PBEsol gives monoclinic Se2 Sn3 Te1 (space group C2/c, no. 15) an average volume per atom of 28 Å3/atom.
r2SCAN predicts that cubic Hf3 Mg1 N4 (space group Pm-3m, no. 221) has an average volume per atom of 11 Å3/atom.
r2SCAN predicts that tetragonal O8 Si2 Ta1 Y1 (space group I-4, no. 82) has a softest optical mode frequency at q = 0 (negative if unstable) of 170.9 cm^-1, an isotropic average of the lattice thermal conductivity tensor at room temperature of 10.28 W m⁻¹ K⁻¹, a κ$_L$ perpendicular to c at room temperature of 11.98 W m⁻¹ K⁻¹, a lattice contribution to the c-axis thermal conductivity at room temperature of 6.895 W m⁻¹ K⁻¹ and an orientation-averaged phonon thermal conductivity at room temperature for isotopically pure material of 10.29 W m⁻¹ K⁻¹.
MACE-MPA-0 (machine-learned potential) predicts that tetragonal Co1 Ir1 Nb2 (space group P4/mmm, no. 123) has an ω$_{max}$(Γ) of the simulation cell of 240.9 cm^-1 and an E$_{mix}$ (ref. NbIr and NbCo, both P4/mmm) of 15.11 meV atom⁻¹.
r2SCAN predicts that Ba3Tl2O5Se (space group P4/mmm) has a calculated E$_{gap}$ of 0.0 eV.
PBEsol gives monoclinic B4 Lu1 Y3 (space group Cm, no. 8) (-0.8% (001) biaxial strain) an average volume per atom of 17 Å3/atom.
PBEsol gives Pd3PtIn4 (space group Pm) an E$_{form}$ of -0.5 eV atom⁻¹.
WC predicts that NbAu2Ag (space group P4/mmm) has an E$_{form}$ of -0.1 eV atom⁻¹.
HSE06 predicts that tetragonal Ca1 P4 Pd2 (space group I4/mmm, no. 139) (constrained to the BaPd$_2$P$_4$ lattice) has a calculated E$_{gap}$ of 0.0 eV.
PBEsol predicts that orthorhombic Si2 Sn3 (space group Imm2, no. 44) (under uniaxial strain of -1% in the [010] direction) has a calculated E$_{gap}$ of 0.0 eV.
LDA predicts that monoclinic Bi2 Br1 I1 Se2 (space group Pm, no. 6) (under uniaxial strain of +1.6% in the [001] direction) has an average volume per atom of 31 Å3/atom.
r2SCAN predicts that tetragonal At1 P1 Zn2 (space group I-42d, no. 122) has a m$_h$* (harmonic average over directions) of 0.269 m₀.
r2SCAN predicts that rhombohedral C1 Li1 Lu1 O6 Si1 (space group R3, no. 146) has an average volume per atom of 11 Å3/atom.
r2SCAN gives orthorhombic K3 Li1 O2 (space group Ibam, no. 72) a conduction-band effective mass of 0.44 m₀.
HSE06 predicts that rhombohedral P1 Pt4 Si1 (space group R-3m, no. 166) (constrained to the Rh$_4$SiP lattice) has a near-Fermi-level density of states (DOS, window half-width ≈ 0.2 eV) of 0.630 states/eV per atom.
optB88-vdW predicts that orthorhombic Ba4 Cu1 Pt2 Sb4 Zn1 (space group Imm2, no. 44) (under uniaxial strain of -3% in the [001] direction) has a near-Fermi-level density of states (DOS, window half-width ≈ 0.4 eV) of 0.249 states/eV per atom, an E$_{strain}$ of 7.627 meV atom⁻¹ and a uniaxial normal stress (compression negative) of -2.693 GPa.